CoRuPd4Al6 (I4/mmm, #139); MACE-MPA-0 (machine-learned potential); Voigt–Reuss–Hill shear modulus: 64.68 GPa; E_VRH: 171.7 GPa; highest Γ-point phonon frequency of the simulation cell: 335.4 cm-1; Poisson's ratio ν_H in the Hill approximation: 0.327; longitudinal wave velocity of the polycrystalline aggregate: 5.794 km s⁻¹; transverse wave speed c_T in a polycrystalline solid: 2.937 km s⁻¹
InGa3P3As (R3m, #160), constrained to the InGa3P3Sb lattice; HSE06 hybrid DFT; theoretical minimum vertical band gap: 1.197 eV
Zr3TiO (Pm-3m); r2SCAN meta-GGA; lattice parameter along the a axis: 4.478 Å; crystallographic density D_x: 6.242 g/cc; average nearest-neighbor distance: 2.425 Å
Al3PAs2 (P63mc); sX-LDA; theoretical minimum vertical band gap: 2.221 eV
LaCuPt2Zn2 (Cccm, #66); SevenNet-0 (machine-learned potential); Voigt–Reuss–Hill shear modulus: 32.01 GPa; E_VRH: 88.73 GPa; highest Γ-point phonon frequency of the simulation cell: 239.8 cm-1; Poisson's ratio ν_H in the Hill approximation: 0.386; longitudinal wave velocity of the polycrystalline aggregate: 3.923 km s⁻¹; transverse wave speed c_T in a polycrystalline solid: 1.690 km s⁻¹
WMoRuCu (Pmm2, #25); DFT (PBEsol); lowest ω_opt(Γ) (< 0 if imaginary): 91.67 cm-1; electron-phonon coupling constant λ: 0.707; electronic mean free path ℓ at 300 K: 3.732 nm
Ni2CuAl3 (Cmmm, #65); mBEEF; enthalpy of formation: -0.64 eV/atom
SrScInSnO6 (R3); r2SCAN+D3(BJ)-ATM (remark: without LO-TO splitting); highest optical phonon frequency at Γ: 670 cm-1
AgCuAl2 (I-4m2, #119); DFT-LDA; D(E) averaged from about 0.2 eV below to about 0.2 eV above E_F: 0.346 states/eV per atom; mean Fermi speed: 9.606 10⁵ m/s
LiYSe2 (P4/mmm, #123); B3LYP; theoretical minimum vertical band gap: 1.526 eV
O1-NiO2 (P-3m1), +1.2% shear strain between [1-100] and [0001]; DSH; theoretical minimum vertical band gap: 3.465 eV
Al2B3N5 (I-4m2), at 2 GPa; PET-OMat-S (machine-learned potential); lowest ω_opt(Γ) (< 0 if imaginary): 204.4 cm-1
Co2Ni3Ag (P4/mmm), +1.5% biaxial strain in the (001) plane; HSE06 hybrid DFT (remark: doubtful: the cell isn't fully relaxed); D(E) averaged from about 0.2 eV below to about 0.2 eV above E_F: 0.309 states/eV per atom; spin polarization around the Fermi energy: -25.32 %; largest local magnetic moment (spin contribution): 1.997 μB; ⟨σ_∥⟩ (tension positive): -0.927 GPa
ZrZn5 (Cmmm, #65); HSE06 hybrid DFT; mean atomic volume: 16.2 Å³ per atom
TiWNiAl (F-43m, #216); HSE06 hybrid DFT (remark: without LO-TO splitting); highest optical phonon frequency at Γ: 315 cm-1
ScZrAu6 (P4/mmm); r2SCAN+SOC; enthalpy of formation: -0.40 eV/atom